DFT results

Task: estimate the PBEsol result for orthorhombic La-Pd-Al compound La<sub>2</sub>Pd<sub>4</sub>Al<sub>3</sub> in Cmce.
Answer: density 7.72 g/cm³, energy above competing phases 20 meV/atom and states at Fermi level 0.64 per eV per atom

Task: estimate the r2SCAN+rVV10 result for MgB4 in Pnma.
Answer: density 2.54 g/cm³, energy above competing phases -1 meV/atom and cohesive energy 5.56 eV/atom
When it is measured, the density is 2.495 g/cm³ (pycnometry).

Task: estimate the r2SCAN+rVV10 result for orthorhombic barium magnesium cadmium selenide BaMgCdSe<sub>3</sub> in Cmcm.
Answer: density 5.36 g/cm³, energy above competing phases 78 meV/atom and cohesive energy 3.71 eV/atom

Task: estimate the r²SCAN result for orthorhombic Sr-Mg-Sn compound SrMgSn in Pnma.
Answer: density 4.32 g/cm³, energy above competing phases -76 meV/atom, cohesive energy 2.91 eV/atom and states at Fermi level 0.02 per eV per atom

Q: What does r²SCAN give for V-phase Ti<sub>4</sub>Ni<sub>4</sub>Si<sub>7</sub>?
A: The density is 5.39 g/cm³, the energy above competing phases is -12 meV/atom, the cohesive energy is 5.39 eV/atom and the states at Fermi level is 0.51 per eV per atom.

Task: estimate the r²SCAN result for monoclinic iridium sulfide IrS<sub>4</sub> in C2/m.
Answer: density 5.39 g/cm³, energy above competing phases 96 meV/atom and cohesive energy 3.99 eV/atom

Task: estimate the r²SCAN result for tetragonal LaNiBN in P4/nmm.
Answer: density 7.12 g/cm³, energy above competing phases 4 meV/atom, cohesive energy 5.93 eV/atom and states at Fermi level 0.44 per eV per atom

Q: What does r2SCAN+rVV10 give for trigonal rubidium thallium gold selenide Rb<sub>3</sub>TlAu<sub>6</sub>Se<sub>5</sub> in P31m?
A: The density is 7.46 g/cm³, the energy above competing phases is 32 meV/atom and the cohesive energy is 3.29 eV/atom.

Q: What does r2SCAN+rVV10 give for LiSbS in P4/nmm?
A: The density is 3.93 g/cm³, the energy above competing phases is 39 meV/atom, the cohesive energy is 3.32 eV/atom and the states at Fermi level is 0.08 per eV per atom.

Task: estimate the HSE06 result for orthorhombic bismuth magnesium tantalum oxide BiMg<sub>7</sub>Ta<sub>16</sub>O<sub>48</sub> in Fmmm.
Answer: density 8.01 g/cm³ and energy above competing phases 45 meV/atom

Q: What does r²SCAN give for perovskite GdTiO<sub>3</sub>?
A: The density is 7.16 g/cm³, the energy above competing phases is 2 meV/atom and the cohesive energy is 6.94 eV/atom.

Q: What does HSE06 give for orthorhombic neodymium lutetium oxide NdLuO<sub>3</sub> in Pnma?
A: The density is 8.54 g/cm³ and the energy above competing phases is 30 meV/atom.

Q: What does r2SCAN+rVV10 give for VSe5 in P-1 (no spin)?
A: The density is 5.10 g/cm³ and the cohesive energy is 3.45 eV/atom.

Task: estimate the r²SCAN result for triclinic Pd-Ag-Au compound PdAg<sub>40</sub>Au<sub>15</sub> in P1.
Answer: density 12.62 g/cm³, energy above competing phases 12 meV/atom, cohesive energy 3.09 eV/atom and states at Fermi level 0.26 per eV per atom

Task: estimate the r²SCAN result for Zn2Sb2O7 in C2/c.
Answer: density 5.17 g/cm³, energy above competing phases 177 meV/atom and cohesive energy 3.97 eV/atom

Task: estimate the r2SCAN+U result for monoclinic Mg<sub>3</sub>BeFe<sub>4</sub>P<sub>16</sub>O<sub>48</sub> in P2.
Answer: density 3.05 g/cm³ and energy above competing phases 20 meV/atom

Task: estimate the r2SCAN+rVV10 result for orthorhombic Pr-Au-Zn compound Pr<sub>2</sub>Au<sub>5</sub>Zn<sub>5</sub> in Cmmm.
Answer: density 11.72 g/cm³, energy above competing phases 12 meV/atom and states at Fermi level 0.47 per eV per atom

Q: What does r²SCAN give for Fe5Ni7 in P4/mmm?
A: The density is 8.64 g/cm³, the energy above competing phases is 2 meV/atom, the cohesive energy is 4.77 eV/atom and the states at Fermi level is 0.53 per eV per atom.

Task: estimate the HSE06 result for triclinic Ca<sub>16</sub>N<sub>8</sub>ClF<sub>7</sub> in P-1.
Answer: density 2.98 g/cm³ and energy above competing phases 20 meV/atom

Q: What does r²SCAN give for trigonal titanium nitride Ti<sub>8</sub>N in P-3m1?
A: The density is 4.62 g/cm³, the cohesive energy is 5.17 eV/atom and the states at Fermi level is 0.621 per eV per atom.

Q: What does r²SCAN give for orthorhombic Pd<sub>4</sub>GeAs in Pnma?
A: The density is 10.34 g/cm³, the energy above competing phases is 0 meV/atom, the cohesive energy is 4.32 eV/atom and the states at Fermi level is 0.33 per eV per atom.

Task: estimate the r²SCAN result for Nb16V15IO80 in Cm.
Answer: density 3.32 g/cm³, energy above competing phases 9 meV/atom and cohesive energy 6.22 eV/atom

Q: What does PBE0 give for Sr24Ca7NiO32 in R3m?
A: The density is 4.67 g/cm³ and the energy above competing phases is 47 meV/atom.

Task: estimate the r2SCAN+rVV10 result for tetragonal Ta-W compound Ta<sub>5</sub>W<sub>3</sub> in P4/mmm.
Answer: density 17.82 g/cm³, energy above competing phases 1 meV/atom, cohesive energy 8.45 eV/atom and states at Fermi level 0.85 per eV per atom

Task: estimate the r2SCAN+rVV10 result for monoclinic thallium rhenium selenide Tl<sub>2</sub>Re<sub>3</sub>Se<sub>6</sub> in C2/c.
Answer: density 9.10 g/cm³, energy above competing phases -65 meV/atom and cohesive energy 4.58 eV/atom

Task: estimate the r2SCAN+rVV10 result for trigonal TlSb(PO<sub>4</sub>)<sub>2</sub> in P-3.
Answer: density 5.06 g/cm³, energy above competing phases -21 meV/atom and cohesive energy 4.94 eV/atom

Q: What does r²SCAN give for tetragonal lead magnesium gallium nitride PbMgGa<sub>2</sub>N<sub>4</sub> in I-42m?
A: The density is 6.76 g/cm³, the energy above competing phases is 232 meV/atom and the cohesive energy is 3.95 eV/atom.

Task: estimate the r2SCAN+rVV10 result for rhombohedral Ni-Cu compound Ni<sub>3</sub>Cu<sub>7</sub> in R-3m.
Answer: density 9.37 g/cm³, energy above competing phases 12 meV/atom, cohesive energy 4.35 eV/atom and states at Fermi level 0.48 per eV per atom

Task: estimate the r2SCAN+rVV10 result for BiScS3 in R3c.
Answer: density 4.91 g/cm³ and cohesive energy 4.47 eV/atom

Task: estimate the r²SCAN result for LiNi2P2 in I4/mmm.
Answer: density 4.85 g/cm³, energy above competing phases -10 meV/atom, cohesive energy 4.18 eV/atom and states at Fermi level 0.48 per eV per atom

Q: What does r2SCAN+rVV10 give for tetragonal La<sub>2</sub>CdO<sub>2</sub>Se<sub>2</sub> in P4<sub>2</sub>/nmc?
A: The density is 6.27 g/cm³, the energy above competing phases is -21 meV/atom and the cohesive energy is 5.66 eV/atom.
In the lab, it shows a density of 6.239 g/cm³ (tetragonal, calculated from X-ray cell).

Q: What does r²SCAN give for cubic Mg<sub>26</sub>SiSe<sub>27</sub> in Fm-3m?
A: The density is 4.18 g/cm³, the energy above competing phases is 38 meV/atom and the cohesive energy is 3.57 eV/atom.